DFT results

Crystal, System, Theory, Remark, Electric quadrupole coupling constant C_Q of the O-17 nucleus [MHz], Quadrupolar asymmetry
InGaZnO₄ quenched into the amorphous state at 3 K ps⁻¹, "O atom (bonded to 2 In, 1 Ga and 1 Zn; 3.57 Å from the defect) at an O vacancy holding two H (charge +2; as one H on metal and a hydroxyl; the missing O was bonded to 1 In, 1 Ga and 1 Zn; nearest metals In at 2.0 Å, Ga at 2.0 Å, Zn at 2.5 Å, Zn at 2.9 Å and Ga at 2.9 Å)", r2SCAN, "such values missed their lab check; a learned potential made the glass; the sign means little, as η is near 1", -2.22, 0.90